Calculated properties

[B3LYP-D4/C-PCM] first transition state of Cd-S bond breaking in the aqueous etching of CdS by HCl (modeled with the Cd(OH)(H₂O)₂-SH cluster), 3 further explicit waters, etchant at 1 mol/L, its parts already together, a path on which the metal first binds the new group; at this point: Cd-Cl forms: interatomic distance r(Cd-S) for the bond to the departing group = 2.488 angstrom, imag. freq. (abs. value) = 64 1/cm, length of the partially formed Cd-Cl bond = 3.025 angstrom, bond angle between the attacking and departing groups = 178 °